| Crystal | Space group | Theory | Average volume per atom [Å3/atom] |
|---|---|---|---|
| intermetallic TaNbPd | #129 | r2SCAN | 17 |
| In2Ga4As3Sb3 | P31m | PET-OMat-S+D3(BJ) (machine-learned potential) | 28 |